(2×1)-reconstructed Si(100) with OH/H-capped dimers (one of each per dimer, every OH on the same side of the row) after OH→F exchange of 1.7 per nm², reaction OH(surface) + 1/2 F2(g) → F(surface) + 1/2 O2(g) + 1/2 H2(g), cell area 1.18 nm²
functional: RPBE//r²SCAN+rVV10
remark: r2SCAN+rVV10 missed its lab check on metals
mean reaction energy (from zero up to this coverage): -0.73 eV